[r²SCAN+rVV10] polar Pca2₁ phase of HfO2 with 6.25 cat.% Si, (111) film at +1% biaxial strain, one quasi-random Hf30Si2O64 cell, uniform polarization reversal through the tetragonal structure (remark: not checked against measurements; the path passes a structure below both polar states; the tetragonal structure is distorted): switching barrier = 15.8 meV per formula unit